Calculations on the band of the symmetric N-H stretch of NH2 bonded to Hf and Si (one mode per cell) at the reacting site after the step N-H* + HfCl4 → N-HfCl3* + HCl on Si(100)-(2×1), with one NH2 and one H on each dimer, and every NH2 on the same side of the row (1.2 nm² cell) with rev-vdW-DF2 (remark: the product may have lower forms) yield a harmonic wavenumber of 3301 cm-1. Calculations on a Si monovacancy paired with a substitutional F impurity at the O site in α-quartz silica (charge -2, C1 symmetry, local vibrational mode: the only one, mainly a stretch of Si-F, in a phonon gap) with PBEsol at r²SCAN's lattice (remark: its lab check passed, but had no case like this) yield a harmonic wavenumber of 949 cm-1.